First-principles data

With RPBE at r2SCAN's lattice, we obtain for a Cl dopant on an O site in m-zirconium oxide (charge 0, at a 3-fold site of O, C1 symmetry) an average distance between the defect Cl atom and 2 neighboring Zr atoms of 2.439 Å.